Calculated properties

1. a-InGaZnO4 (cooling rate 3 K/ps), O atom (neighbours Zn at 1.94 Å (which has 4 O), Zn at 2.03 Å (4 O), Zn at 2.11 Å (4 O), In at 2.13 Å (6 O); 3.46 Å from the defect) at an O vacancy (charge +2; the missing O was bonded to 2 In and 2 Zn; nearest metals Zn at 2.1 Å, In at 2.2 Å, In at 2.3 Å, Zn at 2.5 Å and Ga at 2.7 Å), spectrum broadened by 1 eV, photon energies calibrated using the experimental ZnO peak: r²SCAN with half a core hole (remark: not checked against measurements; a learned potential made the glass; includes a lasting rearrangement of the glass) σ_peak (O K-edge absorption, 1st of 4 peaks) 1.19 Mb, O K-edge XAS peak cross-section (peak 2 of 4) 1.00 Mb, O K-edge XANES intensity at the top of peak 3 of 4 (as a cross section) 0.49 Mb, photoabsorption cross-section σ at O K-edge peak 4 of 4 0.49 Mb